{"compound": "ScCoH₃", "space_group": "Cmcm, #63", "system": "(100) face, 5.2 Å film", "method": "PBEsol", "N(E) within ~0.2 eV of E_F [states/eV per atom]": 0.372, "DOS spin polarization near E_F [%]": 9.79, "highest spin moment of any atom [μB]": 0.881}
{"compound": "In₃Te", "space_group": "Pnma, #62", "system": "(001) face, 16.1 Å film", "method": "BEEF-vdW", "remark": "doubtful", "N(E) within ~0.2 eV of E_F [states/eV per atom]": 0.357}
{"compound": "SrAg5In", "system": "(100) film, about 7 Å thick, with Hg for the outermost Ag", "method": "HSEsol+SOC", "remark": "doubtful", "N(E) within ~0.2 eV of E_F [states/eV per atom]": 0.247}
{"compound": "WInO₄", "space_group": "P2₁/c, #14", "system": "(001) face, 8.0 Å film", "method": "MS1", "N(E) within ~0.2 eV of E_F [states/eV per atom]": 0.233}